DFT results

[PBEsol+DMFT] TiWNb2O8 (Cmmm), (100) surface, thickness t = 3.4 Å: largest screened d-shell local moment in the paramagnetic phase = 0.852 μ_B, largest instantaneous d-shell moment m_inst = 1.641 μ_B, quasiparticle mass renormalization = 2.024
[PBEsol+DMFT] NiNbBaAs2 (I-4m2), arsenic-site phosphorus (PAs), site fraction 1/10: largest screened d-shell local moment in the paramagnetic phase = 0.271 μ_B, largest instantaneous d-shell moment m_inst = 1.762 μ_B
[PBEsol+DMFT] Nb2YO6 (C2/m), (010) surface, thickness t = 3.8 Å: largest screened d-shell local moment in the paramagnetic phase = 0.263 μ_B, largest instantaneous d-shell moment m_inst = 1.425 μ_B, quasiparticle mass renormalization = 1.462
[PBEsol+DMFT] CoFeSi (P-62m), (10-10) surface, thickness t = 5.1 Å: largest screened d-shell local moment in the paramagnetic phase = 1.999 μ_B, largest instantaneous d-shell moment m_inst = 2.380 μ_B, quasiparticle mass renormalization = 3.260
[PBEsol+DMFT] BaVS3, (110) film, about 11 Å thick, with Te for the outermost S: largest screened d-shell local moment in the paramagnetic phase = 0.791 μ_B, largest instantaneous d-shell moment m_inst = 1.898 μ_B, quasiparticle mass renormalization = 1.704
[PBEsol+DMFT] NiFe2As (I4/mmm), (100) surface, thickness t = 7.0 Å: largest screened d-shell local moment in the paramagnetic phase = 2.557 μ_B, largest instantaneous d-shell moment m_inst = 2.744 μ_B
[PBEsol+DMFT] VTiO4 (P2_1/m): largest screened d-shell local moment in the paramagnetic phase = 0.931 μ_B, largest instantaneous d-shell moment m_inst = 1.577 μ_B
[PBEsol+DMFT] NaMn3O6 (C2/m): largest screened d-shell local moment in the paramagnetic phase = 2.934 μ_B, largest instantaneous d-shell moment m_inst = 3.138 μ_B
[PBEsol+DMFT] Ga2Ir2Fe2TiZr (P-4m2): largest screened d-shell local moment in the paramagnetic phase = 0.183 μ_B, largest instantaneous d-shell moment m_inst = 1.702 μ_B, quasiparticle mass renormalization = 1.451
[PBEsol+DMFT] CoIr3, (100)-oriented slab, about 8 Å thick, with iron in place of the outermost cobalt: largest screened d-shell local moment in the paramagnetic phase = 2.552 μ_B, largest instantaneous d-shell moment m_inst = 2.790 μ_B
[PBEsol+DMFT] AlCoIrMn (F-43m): largest screened d-shell local moment in the paramagnetic phase = 3.441 μ_B, largest instantaneous d-shell moment m_inst = 3.629 μ_B
[PBEsol+DMFT] L10 CoNi (P4/mmm): largest screened d-shell local moment in the paramagnetic phase = 1.018 μ_B, largest instantaneous d-shell moment m_inst = 1.668 μ_B, quasiparticle mass renormalization = 2.428
[PBEsol+DMFT] diamond cubic elemental silicon (Fd-3m), molybdenum substitutional (MoSi), site fraction 1/54: largest screened d-shell local moment in the paramagnetic phase = 1.966 μ_B, largest instantaneous d-shell moment m_inst = 2.470 μ_B
[PBEsol+DMFT] cubic magnesium dioxide, magnesium-site cobalt (CoMg), site fraction 1/16: largest screened d-shell local moment in the paramagnetic phase = 2.872 μ_B, largest instantaneous d-shell moment m_inst = 2.899 μ_B
[PBEsol+DMFT] MnGa4Al (I4/mcm), neutral O interstitial, 24-atom cell: largest screened d-shell local moment in the paramagnetic phase = 1.278 μ_B, largest instantaneous d-shell moment m_inst = 2.253 μ_B
[PBEsol+DMFT] AlMoSb (I4mm), (100) surface, thickness t = 5.2 Å: largest screened d-shell local moment in the paramagnetic phase = 0.318 μ_B, largest instantaneous d-shell moment m_inst = 1.771 μ_B, quasiparticle mass renormalization = 1.138
[PBEsol+DMFT] Nb2NiS4 (P-1): largest screened d-shell local moment in the paramagnetic phase = 0.481 μ_B, largest instantaneous d-shell moment m_inst = 1.677 μ_B, quasiparticle mass renormalization = 1.700
[PBEsol+DMFT] gadolinium orthovanadate (GdVO4), (100)-oriented slab, about 7 Å thick, with selenium in place of the outermost oxygen: largest screened d-shell local moment in the paramagnetic phase = 0.000 μ_B, largest instantaneous d-shell moment m_inst = 1.552 μ_B
[PBEsol+DMFT] Ca2Fe2Ge2N (C2/m), (010) surface, 5.9 Å film: largest screened d-shell local moment in the paramagnetic phase = 1.825 μ_B, largest instantaneous d-shell moment m_inst = 2.342 μ_B
[PBEsol+DMFT] TaHfVC3 (P3m1): largest screened d-shell local moment in the paramagnetic phase = 0.153 μ_B, largest instantaneous d-shell moment m_inst = 1.758 μ_B
[PBEsol+DMFT] ZrNiCu4 (F-43m), V substituting for Zr, 25% V: largest screened d-shell local moment in the paramagnetic phase = 1.423 μ_B, largest instantaneous d-shell moment m_inst = 2.466 μ_B
[PBEsol+DMFT] Cr2PbK2O8 (R-3m), neutral oxygen vacancy defect (VO) (site 2 of 2), supercell of 26 atoms: largest screened d-shell local moment in the paramagnetic phase = 1.714 μ_B, largest instantaneous d-shell moment m_inst = 2.187 μ_B
[PBEsol+DMFT] Ga2CoFe (P4/mmm), neutral iron vacancy defect (VFe), supercell of 32 atoms: largest screened d-shell local moment in the paramagnetic phase = 0.974 μ_B, largest instantaneous d-shell moment m_inst = 1.909 μ_B
[PBEsol+DMFT] NbHf3VC5 (Imm2): largest screened d-shell local moment in the paramagnetic phase = 0.199 μ_B, largest instantaneous d-shell moment m_inst = 1.766 μ_B, quasiparticle mass renormalization = 1.132
[PBEsol+DMFT] MoGe2 (P6222): largest screened d-shell local moment in the paramagnetic phase = 0.084 μ_B, largest instantaneous d-shell moment m_inst = 1.727 μ_B, quasiparticle mass renormalization = 1.075
[PBEsol+DMFT] CrTi2HfC4 (P-1), carbon-site boron (BC) (next to 2 Cr, 1 Hf and 3 Ti), site fraction 1/16: largest screened d-shell local moment in the paramagnetic phase = 0.749 μ_B, largest instantaneous d-shell moment m_inst = 2.027 μ_B
[PBEsol+DMFT] Zn3Ni2Sr (Cmcm): largest screened d-shell local moment in the paramagnetic phase = 0.043 μ_B, largest instantaneous d-shell moment m_inst = 0.905 μ_B, quasiparticle mass renormalization = 1.139
[PBEsol+DMFT] Ni5FeB4 (C2/m): largest screened d-shell local moment in the paramagnetic phase = 1.207 μ_B, largest instantaneous d-shell moment m_inst = 1.998 μ_B, quasiparticle mass renormalization = 2.167
[PBEsol+DMFT] PdCoLaP2, (110)-oriented slab, t_film ≈ 8 Å, surface ∥ parent {100}_tet: largest screened d-shell local moment in the paramagnetic phase = 0.301 μ_B, largest instantaneous d-shell moment m_inst = 1.448 μ_B, quasiparticle mass renormalization = 1.206
[PBEsol+DMFT] CuRuCaSrO6 (R3): largest screened d-shell local moment in the paramagnetic phase = 1.494 μ_B, largest instantaneous d-shell moment m_inst = 2.173 μ_B
[PBEsol+DMFT] MoTaSi, (010)-oriented slab, ~12 Å thick ({100} of the parent tetragonal lattice), outermost Ta replaced by Ti: largest screened d-shell local moment in the paramagnetic phase = 0.412 μ_B, largest instantaneous d-shell moment m_inst = 1.847 μ_B, quasiparticle mass renormalization = 1.189
[PBEsol+DMFT] LaCr2Si2C (P4/mmm), Sb substituting for Cr, 1 in 8: largest screened d-shell local moment in the paramagnetic phase = 0.706 μ_B, largest instantaneous d-shell moment m_inst = 2.047 μ_B